First-principles data

the gas-phase dissociative ionization e⁻ + CFClI → CClI + F⁺ + 2 e⁻
functional: B2GP-PLYP-D3(BJ)//ωB97X-D3(BJ)
remark: not checked against measurements
thermochemical threshold energy at 0 K: 21.64 eV

gaseous AlMe2(CF3)⁺, doublet, cation of: dimethyl(trifluoromethyl)aluminium
functional: ωB97X-D3(BJ)
zero-point energy: 2.324 eV

crystalline InP (F-43m) containing 6.25 C_P impurities per hundred P sites (1.2×10²¹ cm⁻³), periodic array of neutral dopants, at the undoped r2SCAN+rVV10 lattice, no spin-orbit coupling
functional: HSE06 on r2SCAN geometries
remark: not checked against measurements
Fermi level below the valence band edge (undoped host with as many holes in rigid bands): 0.284 eV
density of states at the Fermi level (undoped host with as many holes in rigid bands): 6.8e+21 per eV per cm³

SiBrI* → SiI* + Br* on C49 TiSi2(021) (Si-terminated, a < c < b setting)
functional: rev-vdW-DF2
remark: the surface itself rearranges
Br-Si distance in the transition state (breaking bond): 2.72 Å
magnitude of the transition state's imaginary frequency (rigid slab): 78 cm-1
net Bader charge on the adsorbate in the transition state: -0.49 e
zero-point correction to the forward barrier: -0.01 eV